Calculated properties

According to PBEsol on r²SCAN geometries, Ta-site Y in amorphous Ru₃₇Ta₃₇N₂₆ (site average) (remark: not checked against measurements; a learned potential made the glass; only 2 sites gave a value; sites were chosen for an easy hop of the host's atom) has a barrier to hop into a neighbouring Ta vacancy of 0.38 eV. According to PBEsol on r²SCAN geometries, Ta-site Zn in amorphous TaB₂ (site average) (remark: not checked against measurements; a learned potential made the glass; some hops end in hardly any well; only 2 sites gave a value; sites were chosen for an easy hop of the host's atom) has a barrier to hop into a neighbouring Ta vacancy of 0.30 eV. At the RPBE on r²SCAN geometries level, Ta-site La in amorphous TaB₂ (site average) (remark: not checked against measurements; a learned potential made the glass; other atoms move most in some hops; only 2 sites gave a value; sites were chosen for an easy hop of the host's atom) shows a barrier to hop into a neighbouring Ta vacancy of 0.97 eV. At the RPBE on r²SCAN geometries level, Ta-site Re in amorphous Ru₅₀Ta₅₀ (site average) (remark: not checked against measurements; a learned potential made the glass; only 1 site gave a value; sites were chosen for an easy hop of the host's atom) shows a barrier to hop into a neighbouring Ta vacancy of 1.20 eV. According to RPBE on r²SCAN geometries, K on Ta's site in amorphous TaB2 (mean over sites) (remark: not checked against measurements; a learned potential made the glass; only 2 sites gave a value; sites were chosen for an easy hop of the host's atom) has a barrier to hop into a neighbouring Ta vacancy of 0.82 eV. At the PBEsol on r²SCAN geometries level, Ta-site Re in amorphous Ru₃₇Ta₃₇N₂₆ (site average) (remark: not checked against measurements; a learned potential made the glass; only 2 sites gave a value; sites were chosen for an easy hop of the host's atom) shows a barrier to hop into a neighbouring Ta vacancy of 1.47 eV.